1. MgSc₂Sn₂ (P4/mbm, tetragonal): SevenNet-l3i5 (machine-learned potential) lowest optical phonon frequency at Γ (imaginary shown as negative) 75.22 1/cm
2. AuCd₂InS₄ (I-42m, tetragonal): PET-MAD-S 1.6+D3(BJ) (machine-learned potential) lowest optical phonon frequency at Γ (imaginary shown as negative) -42.24 1/cm